[optB88-vdW] W2C (ditungsten carbide) (Pbcn, No. 60), P_C defect, 25% P doping: density of states within about 0.4 eV of the Fermi energy = 0.526 states/eV per atom
[DFT-HSE06] HfTi2N2(010) slab (Immm, No. 71), slab thickness = 8.2 Å: calculated energy gap = 0.00 eV
[DFT-PBEsol] Ag7Cu2(10-11) slab (R-3, No. 148), slab thickness = 8.3 Å: calculated energy gap = 0.00 eV
[DFT-PBEsol] Zr5CdPb3 (P6_3/mcm, No. 193), neutral Vac_Cd defect, supercell size: 36 atoms, reference: pure elements: energy of formation = 0.87 eV
[DFT-HSE06] Zn4P2BrCl (I-4): electron effective mass = 0.20 m₀
[HISS] CaCuO2(110) slab (Cmmm, No. 65), slab thickness = 18.9 Å (remark: doubtful: it includes the strain energy of another functional's geometry): specific surface energy = 1.37 J/m2
[DFT-HSE06] ordered AlP0.25As0.75(11-20) slab (P3m1, No. 156), slab thickness = 9.9 Å: specific surface energy = 0.76 J/m2
[DFT-PBEsol] CuInSTe (Cc): elastic Debye temperature θD = 233.2 K
[DFT-HSE06] Sc3Ir2Co (P-3m1, No. 164), Zr_Sc defect (next to 1 Co and 7 Ir), 16.7% Zr doping: density of states within about 0.4 eV of the Fermi energy = 0.249 states/eV per atom, net μ_spin per cell = 1.534 Bohr magnetons, largest atomic spin magnetic moment = 1.664 Bohr magnetons
[DFT-HSE06] NaBeP (P63/mmc), (11-20) surface, 9.2 Å film: calculated energy gap = 2.41 eV
[DFT-HSE06] Cs2MnF2Cl4 (I4/mmm, No. 139): E_form = -1.96 eV atom⁻¹
[DFT-PBEsol] NdSc3O8 (Cm, No. 8): magnetization M = 0.25 μ_B/atom
[DFT-PBEsol] Ca3Pd2 (P4/mbm, No. 127), neutral N_i defect, periodic cell with 30 atoms: density of states within about 0.4 eV of the Fermi energy = 0.400 states/eV per atom
[DFT-PBEsol] CaPt2In7 (Fmmm, No. 69), Pb_In defect (12-fold site), 1 of 21 replaced (remark: doubtful: it relaxed to a cell whose proportions differ from the given one's by over 8%): density of states within about 0.4 eV of the Fermi energy = 0.357 states/eV per atom
[DFT-r2SCAN] VNi12Sb3 (P4/mmm, No. 123): a = 3.658 Å, lattice parameter c = 14.54 Å
[optB88-vdW] HfTaS2Se2 (P3m1, No. 156), neutral Vac_Se defect (next to 3 Hf), periodic cell with 24 atoms: density of states within about 0.4 eV of the Fermi energy = 0.510 states/eV per atom
[DFT-HSE06] HgS (mercury sulfide) (Pmn2_1, No. 31), (100) slab, slab thickness = 3.8 Å: calculated smallest direct gap = 1.800 eV [observed: bulk HgS (α (cinnabar, hexagonal), P3121): band gap 2.0 eV]
[DFT-PBEsol] TaNbSn (I4mm), (100) surface, 5.3 Å film: density of states within about 0.2 eV of the Fermi energy = 0.978 states/eV per atom
[DFT-PBEsol] AcLaS4 (Cm), (010) surface, 7.7 Å film: specific surface energy = 0.64 J/m2
[DFT-r2SCAN] Sc2AuAl3 (R-3m, No. 166), Pd_Au defect, 1 of 8 replaced: ΔE_sub = -0.53 eV
[SevenNet-l3i5 (machine-learned potential)] Ag2Au6Sn (Imm2, No. 44): average volume per atom = 18.8 A^3/atom
[DFT-PBEsol] Ru2Co3Ni2 (Cm, No. 8): magnetization M = 0.53 μ_B/atom
[DFT-HSE06] Pb3SSeTe (C2/m, No. 12), F_S defect, 1 of 6 replaced: calculated width of the largest electronic gap close to EF = 0.634 eV, calculated highest occupied to lowest unoccupied eigenvalue gap = 0.000 eV
[DFT-r2SCAN] Mn3Al9Si (P6_3/mmc, No. 194), Mg_Mn defect, 1 of 6 replaced: ΔE_sub = 2.35 eV
[DFT-PBEsol] Sc5SnBi4(110) slab (I4/m, No. 87), slab thickness = 13.2 Å: specific surface energy = 0.88 J/m2
[DFT-PBEsol] Sr2NiGe (R3m): density of states within about 0.2 eV of the Fermi energy = 0.871 states/eV per atom, average vF = 2.442 10⁵ m/s, G_VRH = 10.83 GPa, isotropic Young's modulus in the Voigt–Reuss–Hill (VRH) scheme = 28.48 GPa, elastic stiffness coefficient c11 = 68.53 GPa, elastic stiffness coefficient c12 = 25.57 GPa
[DFT-PBEsol] In3Ga4Sb7 (P1, No. 1), neutral Vac_Sb defect (site 7 of 7), periodic cell with 28 atoms: calculated highest occupied to lowest unoccupied eigenvalue gap = 0.000 eV
[DFT-PBEsol] YRh2B2C, slab model of the (100) surface, thickness of about 8 Å, with substitution of the outermost Rh by Pd: workfunction = 4.25 eV
[BLYP] AgCuTl2Cl6 (I4/mmm, No. 139), neutral Vac_Cl defect (site 2 of 2), periodic cell with 30 atoms: density of states within about 0.4 eV of the Fermi energy = 0.313 states/eV per atom
[DFT-PBEsol] MgSc5Ir4 (P4/mmm), (110) surface, 6.6 Å film: density of states within about 0.2 eV of the Fermi energy = 0.740 states/eV per atom
[rev-vdW-DF2] Sc3Au2Ga4(001) slab (C2/m, No. 12), slab thickness = 21.9 Å: workfunction = 4.26 eV
[DFT-PBEsol] SrPd4In6(001) slab (I-42m, No. 121), slab thickness = 10.0 Å: density of states within about 0.2 eV of the Fermi energy = 0.596 states/eV per atom